Simulation summary

Compound  Space group  System  Functional  Remark  Result
quartz (silicon(IV) oxide)  P3221, #154  O_{i}–O_{i} pair, charge 0, spin 1, about C1 symmetry, nucleus: O with 2 Si at 1.62 to 1.63 Å, 3.48 Å from the atom with the most spin  DFT-HSE06  -  isotropic ¹⁷O HFCC -1.97 MHz; uniaxial hyperfine constant b of the oxygen-17 nucleus (A∥ = a + 2b) -1.39 MHz; ¹⁷O quadrupole coupling constant -5.82 MHz; ηQ 0.23; ∫(ρ↑ − ρ↓) dV over the atom's Voronoi cell 0.013 electrons; atomic s spin population ρs (PAW sphere) 0.001 electrons
InGaZnO4  P2/m  Ir on Ga's site, Ga and Zn ordered in rows, charge +3, spin 1/2, about Cs symmetry, nucleus: O with 1 Ir at 1.92 Å and 3 In at 2.30 to 2.33 Å, 1.92 Å from the atom with the most spin  PBEsol on HSE06 geometries  -  isotropic ¹⁷O HFCC -3.89 MHz; uniaxial hyperfine constant b of the oxygen-17 nucleus (A∥ = a + 2b) -15.0 MHz; ¹⁷O quadrupole coupling constant -4.90 MHz; ∫(ρ↑ − ρ↓) dV over the atom's Voronoi cell 0.095 electrons
monoclinic hafnium(IV) oxide  -  N_{i}–N_{i} pair, charge +1, spin 1/2, about C1 symmetry, nucleus: O with 1 N at 1.38 Å and 3 Hf at 2.12 to 2.52 Å, 1.38 Å from the atom with the most spin  DD-PBE0 on HSE06 geometries  this charge is never the stable one  isotropic ¹⁷O HFCC -10.4 MHz; uniaxial hyperfine constant b of the oxygen-17 nucleus (A∥ = a + 2b) -21.7 MHz; ¹⁷O quadrupole coupling constant -12.5 MHz; ∫(ρ↑ − ρ↓) dV over the atom's Voronoi cell 0.110 electrons
monoclinic ZrO2  P21/c  interstitial C, charge +3, spin 1/2, about C1 symmetry, nucleus: O with 1 C at 1.35 Å and 3 Zr at 2.25 to 2.43 Å, 1.35 Å from the atom with the most spin  DFT-HSE06  this charge is never the stable one  isotropic ¹⁷O HFCC -26.3 MHz; uniaxial hyperfine constant b of the oxygen-17 nucleus (A∥ = a + 2b) -17.0 MHz; ¹⁷O quadrupole coupling constant -7.74 MHz; ηQ 0.41; ∫(ρ↑ − ρ↓) dV over the atom's Voronoi cell 0.094 electrons; atomic s spin population ρs (PAW sphere) 0.003 electrons
alpha-Al2O3  R-3c  Si on Al's site next to a vacancy of Al, charge -1, spin 1/2, about C1 symmetry, nucleus: O with 3 Al at 1.77 to 1.84 Å, 2.7 Å from the atom with the most spin  PBEsol on HSE06 geometries  -  isotropic ¹⁷O HFCC -3.36 MHz; uniaxial hyperfine constant b of the oxygen-17 nucleus (A∥ = a + 2b) -7.14 MHz; ¹⁷O quadrupole coupling constant 3.37 MHz; ∫(ρ↑ − ρ↓) dV over the atom's Voronoi cell 0.056 electrons
rutile TiO2  P42/mnm  Mg on Ti's site, charge -1, spin 1/2, about Cs symmetry, nucleus: O with 3 Ti at 1.93 to 2.01 Å, 2.76 Å from the atom with the most spin, mean of 2 alike  PBEsol on HSE06 geometries  this charge is never the stable one  isotropic ¹⁷O HFCC -2.31 MHz; uniaxial hyperfine constant b of the oxygen-17 nucleus (A∥ = a + 2b) -5.05 MHz; ¹⁷O quadrupole coupling constant 1.13 MHz; ∫(ρ↑ − ρ↓) dV over the atom's Voronoi cell 0.031 electrons
beta-gallium sesquioxide  C2/m, #12  C_{O}–C_{O} pair, charge -1, spin 1/2, on the O site with 3 Ga at a mean 1.87 Å and the O site with 3 Ga at a mean 1.87 Å, about C2h symmetry, nucleus: O with 3 Ga at 1.83 to 1.96 Å, 3.18 Å from the atom with the most spin, mean of 4 alike  DD-PBE0 on HSE06 geometries  -  isotropic ¹⁷O HFCC -0.68 MHz; uniaxial hyperfine constant b of the oxygen-17 nucleus (A∥ = a + 2b) -0.94 MHz; ¹⁷O quadrupole coupling constant 5.02 MHz; ∫(ρ↑ − ρ↓) dV over the atom's Voronoi cell 0.005 electrons